Simulation summary

| crystal | space group | method | formation energy [eV/atom] |
|---|---|---|---|
| CaMnPdGe2 | I-4m2, no. 119 | DFT (r2SCAN) | -0.64 |